PBEsol on HSE06 geometries gives an Al–Al defect pair (Al_Hf–Al_Hf) in monoclinic hafnium oxide (P21/c) (charge -1, spin 1/2, about C1 symmetry, nucleus: Hf with 7 O at 2.03 to 2.32 Å, 4.81 Å from the atom with the most spin) (remark: this charge is never the stable one) a Voronoi spin population of the atom of 0.001 electrons.
r²SCAN on HSE06 geometries gives a vacancy–P defect pair (V_Si–P_Si) in zinc-blende silicon carbide (3C polytype, charge -1, spin 1, about Cs symmetry, nucleus: Si with 4 C at 1.83 to 1.91 Å, 1.83 Å from the atom with the most spin, mean of 2 alike) a Voronoi spin population of the atom of 0.006 electrons.